compound & case & method & remark & result \\
\hline
clean (100) surface of TiN & inhibitor layer of iodoethane (bound by EtI → C2H5* + I*), 1.78 nm² periodic slab, molecular surface concentration 0.6 nm⁻² & r²SCAN+rVV10 & its electronic state is in doubt & mean C-Ti bond length to the surface 2.16 Å; mean charge of a molecule's largest adsorbed fragment from Bader analysis -0.52 e; supercell dipole moment change from the uninhibited surface, positive when the positive end points to the vacuum -1.00 e Å \\
aminated m-HfO$_{2}$(001) with 3.8 bridging NH$_{2}$/nm² and 3.8 bridging OH/nm² & HfCl4 adsorbed on a full inhibitor layer of butanethiol (bound by BuSH + NH2* → C4H9S* + NH3; 3.8 per nm²), 1.06 nm² surface unit cell, gas-phase pressure of 10 Pa & transition-state theory on optB88-vdW//r²SCAN+rVV10 & not checked against measurements; the slab has a lower form; with estimated vibrations & log10 θ$_{eq}$ of the intact molecule at 250 °C, neglecting reactions -9.0 \\